Compound	Space group	Method	ν of the strongest IR band [cm^-1]	IR intensity of the most intense mode [km/mol]	IR intensity summed over all modes [km/mol]	Highest polar LO phonon frequency [cm^-1]	expt.
barium monoxide (BaO)	P6₃/mmc, No. 194	r2SCAN	149	725	1453	417	BaO (cubic, Fm-3m): zone-centre LO phonon = 425 cm⁻¹
TiAs2O7	C2/c	r2SCAN	800	2371	13091	1013	-